{"compound": "gaseous ZrCl3(NiPr2)", "system": "name: trichloro(diisopropylamido)zirconium", "method": "ωB97M-V//ωB97X-D3(BJ)", "Zr 4d share of the extra electron's orbital in the relaxed anion [%]": 74, "Cl 3p share of the extra electron's orbital in the relaxed anion [%]": 10, "Zr 5s share of the extra electron's orbital in the relaxed anion [%]": 8, "share of the extra electron's orbital in the relaxed anion that lies outside the free atoms' occupied shells [%]": 6, "root-mean-square radius of the extra electron's orbital in the relaxed anion [Å]": 1.7}